Calculations on Cr2GeO6 (space group Cmmm) with DFT (r2SCAN) (remark: the magnetic order is undecided) yield a net magnetic moment μ of 0.4 Bohr magnetons per atom.
With r²SCAN+U, we obtain for Li16Ni4MoO4(PO4)7 (space group P1) an atomic volume of 11 Å³ per atom.
With DFT (r2SCAN), we obtain for AlMoS3 (space group R-3) a D_calc of 3.45 g/cm^3, an energy relative to competing phases of 354 meV atom⁻¹ and a cohesive energy Ec of 4.33 eV atom⁻¹.
Calculations on the (10-1) surface plane of Sc2Rh3Al9 (space group C2/c) with DFT (r2SCAN) yield a γ_surf of 1.8 J m⁻².